| compound | symmetry | method | result |
|---|---|---|---|
| Fe3Co4Pt3 | #156 | EAM (force field) | lowest q = 0 optical phonon frequency ν_opt (minus sign if imaginary) 28.88 cm^-1 |
| KNbS2 | #187 | DFT (r2SCAN) | C13 32.39 GPa; C33 166.3 GPa; C44 43.21 GPa; Poisson's ratio (Hill) 0.238; polycrystalline longitudinal sound velocity 5.934 km s⁻¹; S-wave velocity of the polycrystalline material 3.481 km s⁻¹ |